First-principles data

rev-vdW-DF2 run on *CH₃O → *CH₃ + *O on Mo₃Si(110) (Si-terminated) (remark: not checked against measurements) finished: reaction energy (each species adsorbed separately) = -0.70 eV
rev-vdW-DF2//r²SCAN+rVV10 run on clean molybdenum (110) surface, reaction WCl4* → WCl3* + Cl* (further dissociation; following WCl5 → WCl4* + Cl*; the grafted W is bonded to four Mo of the surface), 1.12 nm² cell (remark: not checked against measurements) finished: reaction energy (to the product, at the best site found) = 0.00 eV